Computed values

Ba2SnTe3 (space group C2/c), +0.75% biaxial strain in the (001) plane by AM05 (remark: doubtful) → harmonic mean of the directional hole effective masses 1.109 m_e